With PBE0-D3(BJ) on r2SCAN+rVV10 geometries, we obtain for the reaction Mg-O + HF → Mg-F + H-O of one molecule with one Mg-O bond in vitreous MgAl2O4 (attack at Mg in 5-fold O coordination, breaking a typical 2.2 Å bond to O, which has 2 Al and 2 Mg nearest neighbors and bond angles of 90°, 95° and 106° with that bond) (remark: the same calculation in r2SCAN+rVV10 missed its lab check on reaction energies; a learned potential made the glass; other bonds change too; the search is unsure in glasses with a metal; the molecule falls apart with no barrier) an overall reaction energy from the free gas molecule and guest-free glass to the product (negative if downhill) of -0.77 eV. With r2SCAN, we obtain for a Zn atom (bonded to 4 O; 3.69 Å from the defect) at an O vacancy (charge +2; the missing O was bonded to 2 Ga and 2 Zn; nearest metals Ga at 2.1 Å, Zn at 2.2 Å, Ga at 2.4 Å, Ga at 3.5 Å and Zn at 3.5 Å) in Ga-Zn-O in the amorphous phase (Ga:Zn at. ratio 2:1) (remark: such values missed their lab check; a learned potential made the glass; includes a lasting rearrangement of the glass) a ⁶⁷Zn quadrupole coupling constant (C_Q) of 14.5 MHz and a quadrupole asymmetry parameter η of 0.43. Calculations on the gas-phase silylation reaction Zr(N(CH3)2)4 + SiH4 → Zr(N(CH3)2)3(SiH3) + HN(CH3)2 with ωB97M-V//ωB97X-D3(BJ) (remark: not checked against measurements) yield a Δ_rH(298 K) of 81.2 kJ mol⁻¹, a reaction Gibbs free energy (T = 100 °C, p = 1 bar) of 72.1 kJ mol⁻¹, a reaction Gibbs free energy (T = 200 °C, p = 1 bar) of 68.9 kJ mol⁻¹, a reaction Gibbs free energy (T = 300 °C, p = 1 bar) of 65.5 kJ mol⁻¹ and a reaction Gibbs free energy (T = 400 °C, p = 1 bar) of 62.0 kJ mol⁻¹. Calculations on an Ar interstitial (Ar_{i}) in ordered InAs0.25P0.75 in P-43m (chemically ordered alloy) with HSE06 (remark: the carriers may be the host's own; a lower state may be missing; a charge may not be stable; this method missed its lab check) yield a (2+/0) defect level above the top of the valence band of 0.29 eV and a (2+/0) defect level below the bottom of the conduction band of 0.86 eV. Calculations on a near-interface carbon interstitial in SiO2/4H-SiC(11-20) (in a-SiO2, 2.5 Å from interface 2, bonded to 2 O + 1 Si for q = +2 and 2 O + 1 Si for q = -2) with HISS (remark: one site in one model; includes a wider rearrangement of the stack; the defect moves or rebonds away from this site; the same calculation in HSE06 missed its lab check) yield an ε(+1/0) − E_VBM, 4H-SiC of 1.28 eV. With ωB97M-V/SMD//B3LYP-D4, we obtain for the aqueous cleavage of the Si-O bond of Si(SiH3)3-OH (a cluster model of silicon) by water (helped by H3PO4) (1 M etchant, +3 explicit H2O, direct reaction, no adduct formed) (remark: this method missed its lab check) a free energy of activation ΔG_act (25 °C, max. rise from reactants or any prior minimum) of 73.2 kJ mol⁻¹, a log10 of the Eyring rate constant per bond (s⁻¹) at 25 °C and 1 M etchant of 0.0 and a log10 k_Eyring (second order, per bond, k in L mol⁻¹ s⁻¹, dilute limit, 25 °C) of 0.0. Calculations on the reaction Ir(EtCp)* → Ir* + (EtCp)* on Ir(100) with harmonic transition-state theory on optB88-vdW//rev-vdW-DF2 (remark: the same calculation in rev-vdW-DF2 missed its lab check on barriers; DFT didn't follow the whole path) yield a log10(k_1/s⁻¹), forward step, T = 200 °C of -1.7, a log10(k_1/s⁻¹), forward step, T = 300 °C of 0.8, a log10(k_1/s⁻¹), forward step, T = 400 °C of 2.6 and a log10 of the backward rate constant in site⁻¹ s⁻¹ at 300 °C and unit coverages of 0.9. Calculations on the reaction Zn(OCH3)* + F* + Si(CH3)3(OCH3)(g) → Zn(OCH3)2* + SiF(CH3)3(g) at the added Zn atom (originally bonded to 5 F) on ZnF2(110) with one added ZnF2 unit (1.65 nm² cell) with ωB97M-V//r2SCAN+rVV10 (remark: not checked against measurements) yield a reaction energy for uptake of the ligand of -0.35 eV. With CCSD(T)//ωB97X-D3(BJ), we obtain for dissociative ionization of gas-phase TeCl(NiPr2) by electron impact to give Te(NiPr2)⁺ + Cl + 2e⁻ (remark: not checked against measurements; a ground state's spin is unsure) a minimum energy thermochemically required for the reaction at 0 K of 9.79 eV. Calculations on an ordered monolayer of the alkyne C6H10 (C-H* + R-C≡CH → C-CH=CHR*, R = butyl) on diamond(111):H at full coverage (one H per topmost C atom) (coverage 3.65 molecules nm⁻², 1 per surface cell) with r2SCAN+rVV10 on rev-vdW-DF2 geometries (remark: this kind of calculation missed its lab check; such changes were mostly too negative) yield a vacuum level shift ΔE_vac on coating, excluding band bending of -0.43 eV. With BEEF-vdW on rev-vdW-DF2 geometries, we obtain for an ordered monolayer of the phosphonic acid C8H19O3P (R-PO(OH)2 → RPO3H* + H*, R = octyl, H* on a surface anion) on bare tetragonal SrTiO3(001), SrO-ended (coverage 2.2 molecules nm⁻², 2 per surface cell) (remark: this kind of calculation missed its lab check; such changes were mostly too negative; protons moved, so the layer isn't quite the equation's product; includes a rearrangement of the surface) a vacuum level shift ΔE_vac on coating, excluding band bending of 2.17 eV. With PBEsol, we obtain for Cu_2 on clean Ge(100)-p(2×2) with buckled dimers (lowest-energy isomer identified, without surface reaction) (remark: the same calculation in r2SCAN+rVV10 missed its lab check; an atom lies within the surface; the lowest form lies wholly beneath the top layer) an E_b = [n E_adatom/slab − E_cluster/slab − (n − 1) E_slab]/n of -0.06 eV and an energy required to detach a single atom from the cluster onto the bare surface as an isolated adatom of -0.11 eV. With HSE06 on r2SCAN geometries, we obtain for a Ga atom (bonded to 5 O; 3.78 Å from the defect) at an O vacancy (charge 0; the missing O was bonded to 3 Ga; nearest metals Ga at 1.5 Å, Ga at 1.6 Å, Ga at 2.1 Å, Ga at 3.2 Å and Ga at 3.4 Å) in amorphous-phase Ga2O3 (remark: such values missed their lab check; a learned potential made the glass; the sign means little, as η is near 1) a ⁷¹Ga C_Q of -10.0 MHz. With HSE06 on r2SCAN geometries, we obtain for an In atom (bonded to 6 O; 2.76 Å from the defect) at interstitial H (charge +1; as a hydroxyl; nearest metals Ga at 2.2 Å, Zn at 2.4 Å, Ga at 2.7 Å, In at 2.8 Å and In at 2.9 Å) in amorphous multicomponent oxide with In, Ga and Zn cations in a mole ratio of 1:4:1 (remark: such values missed their lab check, which had only other elements; a learned potential made the glass) a quadrupole coupling constant C_Q of ¹¹⁵In of 134 MHz. With optB86b-vdW on r2SCAN geometries, we obtain for Fe migration by the vacancy mechanism in CoSi2 in Fm-3m (on Co's site, paired with a vacancy of Co) (remark: not checked against measurements) a solute–vacancy binding energy (positive = attractive) of 0.07 eV. Calculations on Sb-doped Σ5 (210)[001] symmetric tilt grain boundary of bcc Mo (one solute per 0.89 nm² of boundary area) with r2SCAN (remark: only its sign was checked against measurements) yield a Rice-Wang ΔW_sep per solute, no solute migration to a better surface site after cleavage (< 0 embrittling) of -1.93 eV and a Δ(2γ_int), solute left at its as-cleaved site of -0.35 J/m².